Simulation summary

Q: What does DFT-PBEsol give for the (110) facet of SnTa8 (I4/mmm, no. 139) (film 6.9 angstroms in thickness)?
A: The surface energy is 3.09 J/m2.

Task: estimate the DFT-HSE06 result for the neutral Ge vacancy (V_Ge) in Ca2RhGeSn (C2/m, no. 12) (pure-element reservoirs, 30-atom supercell) (remark: doubtful: it includes the strain energy of another functional's geometry).
Answer: formation energy 2.47 eV

Task: estimate the PBEsol+SOC result for Al4Ga2PtLa (P4/mmm, no. 123).
Answer: volume 18.6 Å³/atom

Q: What does r²SCAN+SOC give for the (100) facet of Ga2IrRuSr (I-4m2, no. 119) (film 12.7 angstroms in thickness) (remark: doubtful: it includes the strain energy of another functional's geometry)?
A: The surface energy is 1.50 J/m2.

Task: estimate the sX-LDA result for AuRbSeS2 (C2/c, no. 15).
Answer: calculated band gap 2.11 eV

Task: estimate the HSEsol result for a sheet of MgTeMoO6.
Answer: calculated widest gap near the Fermi level 4.328 eV and calculated gap between filled and empty levels 4.328 eV

Q: What does DFT-r2SCAN give for the (010) facet of Al4InAs3Sb2 (Imm2, no. 44) (film 4.2 angstroms in thickness)?
A: The surface energy is 0.57 J/m2.

Q: What does PET-OMat-S (machine-learned potential) give for In substituting for Mg in MgPtAgGa (F-43m) (1 in 8)?
A: The substitution energy is 1.04 eV.

Q: What does HISS give for the neutral Cu vacancy (V_Cu) in CuPd3O6 (R3, no. 146) (cell size N_atoms = 40)?
A: The density of states within about 0.4 eV of the Fermi level is 0.279 states/eV per atom.

Task: estimate the DFT-HSE06 result for Al5GaN6 (P3m1, no. 156).
Answer: calculated widest gap near the Fermi level 4.866 eV and calculated gap between filled and empty levels 4.866 eV

Task: estimate the DFT (LDA) result for Fe substituting for V (site 2 of 4) in ZrNb3V8 (P3m1) (1 in 24).
Answer: density of states within about 0.4 eV of the Fermi level 1.130 states/eV per atom

Task: estimate the DFT-r2SCAN result for Rb4PtAs2 (R-3m).
Answer: volume 40.1 Å³/atom

Task: estimate the DFT-HSE06 result for a neutral S vacancy in CaMnOS (Cmc21) (32-atom cell, from the pure elements) (remark: not the ground state).
Answer: formation energy 4.26 eV

Task: estimate the GAM result for a P dopant on a S site (P_S) (site 1 of 3) in a sheet of AlInS3 (1 of 24 replaced).
Answer: net spin moment of the cell 1 μB and largest spin moment on one atom 0.410 μB

Task: estimate the DFT-PBEsol result for an Ag dopant on a Cu site (Ag_Cu) in Cu3AsS4 (P-43m, no. 215) (1 of 12 replaced).
Answer: substitution energy 0.63 eV

Q: What does DFT-HSE06 give for the (010) facet of Zn5PtY6 (Cmmm, no. 65) (film 22.3 angstroms in thickness) (remark: doubtful: it includes the strain energy of another functional's geometry)?
A: The surface energy is 1.17 J/m2.

Q: What does HSE12s+SOC give for the (110) facet of TiWO4 (Pmc2_1, no. 26) (film 7.2 angstroms in thickness)?
A: The calculated band gap is 1.06 eV.

Q: What does MS-PBEl give for the neutral Mn vacancy (Vac_Mn) in InMnV6 (Pm-3, no. 200) (cell size N_atoms = 32)?
A: The density of states within about 0.4 eV of the Fermi level is 1.034 states/eV per atom.

Task: estimate the DFT-PBEsol result for Ga3InCo2Y4 (Cm, no. 8).
Answer: mean distance from Ga to its 3 nearest neighbours 2.639 Å and mean distance from In to its 3 nearest neighbours 2.623 Å

Q: What does DFT-r2SCAN give for Fe substituting for Rh in TiRh3 (P63/mmc) (1 in 18)?
A: The lattice constant a is 5.466 Å, the lattice constant c is 4.336 Å, the mean distance from the doped site to its 12 nearest neighbours is 2.708 Å and the change in volume per atom is -0.062 %.

Q: What does DFT (LDA) give for TaMo2Si4 (Amm2) (remark: doubtful: it includes the strain energy of another functional's geometry)?
A: The formation energy is -0.48 eV/atom.

Task: estimate the DFT-PBEsol result for Ta3Mo (P4/nmm).
Answer: formation energy -0.10 eV/atom

Q: What does MACE-MPA-0 (machine-learned potential) give for the (010) facet of VWO4 (Pbcn, no. 60) (film 16.6 angstroms in thickness) (remark: not the ground state)?
A: The surface energy is 1.27 J/m2.

Task: estimate the DFT (LDA) result for neutral H at an interstitial site (H_i) in Ba6S5Te (C2/m, no. 12) (pure-element reservoirs, 36-atom supercell) (remark: doubtful: it includes the strain energy of another functional's geometry).
Answer: formation energy 1.31 eV